With DFT-r2SCAN, we obtain for Cr1 Ga4 Ge1 (C2/m) a highest magnetic moment on any atom of 2.04 μ_B, a magnetisation μ_0M of 0.00 T, a magnitude of the spin polarisation P at the Fermi energy of 0.00 % and an E(lowest non-FM order) − E(FM) of -16 meV per magnetic atom. With DFT-r2SCAN, we obtain for the (20-1) surface of Na2CN2 (C2/m) a specific surface energy of 0.4 J/m².